* amorphous-phase InGaZnO₄, O atom (bonded to 1 In, 1 Ga and 1 Zn; 3.98 Å from the defect) at interstitial H (charge +1; as a hydroxyl; nearest metals Ga at 2.5 Å, Zn at 2.5 Å, Zn at 2.5 Å, Zn at 2.6 Å and Ga at 3.0 Å): LAK on r2SCAN geometries (remark: such values missed their lab check; a learned potential made the glass) quadrupole coupling C_Q of ¹⁷O 3.60 MHz